Simulation summary

At the RPBE//r2SCAN+rVV10 level, the reaction SnH4(g) → SnH3* + H* (dissociative adsorption) at neighbouring atoms of two dimers in one row (bare Ge and bare Ge) on clean Si(001)-2×1 (2.36 nm² cell) (remark: not checked against measurements) shows an adsorption energy before reaction, E(adsorbed) − E(separated) of -0.01 eV. According to rev-vdW-DF2//r2SCAN+rVV10, the etch step (*Si)3Si(CH3) + HF(g) → (*Si)3SiF + CH4(g) (HF replacing CH3) on Si(111), with one CH3 on each top Si atom (1.15 nm² cell) (remark: not checked against measurements) has an E_ads = E(surface + reactant) − E(surface) − E(reactant) of -0.13 eV, a relative energy of the separated products (separated reactants = 0) of -1.35 eV, a ΔE_rxn from isolated reactants to adsorbed products (before desorption) of -1.47 eV and an E_des of the gaseous product of 0.11 eV. At the rev-vdW-DF2//r2SCAN+rVV10 level, the etch step (*O)3Si(OH) + H2O(g) → (*O)2Si(OH)2 + *OH (H2O breaking the Si-O back bond) on amorphous SiO2 bearing 2.1 trimethylsiloxy groups and 2.1 OH groups per nm² (at the silicon atom originally bound to oxygen at 1.60, 1.61, 1.62 and 1.65 Å, with the 1.65 Å bond being cleaved, 1.45 nm² slab model) (remark: not checked against measurements; one patch of a glass that a learned potential made; one site of one small amorphous model) shows an E_ads = E(surface + reactant) − E(surface) − E(reactant) of -0.51 eV, a reaction energy from separated reactants to product of -0.06 eV and a product energy relative to the separated reactants at the best site found of -0.13 eV.